Calculated properties

At the PBE level, rhombohedral ZnSiPAs (space group #160) (-3% biaxial strain parallel to (0001), zero out-of-plane strain) shows a DOS at E_F of 0.316 states/eV per atom, an avg. Fermi velocity v_F of 4.740 10⁵ m/s, a strain-induced change in total energy of 20.75 meV per atom and an average in-plane stress (tensile positive) of -5.450 GPa.

At the HSE06@PBE level, tetragonal Hf5SiN8 (space group #82) (2 GPa) shows a calculated bandgap energy of 2.69 eV.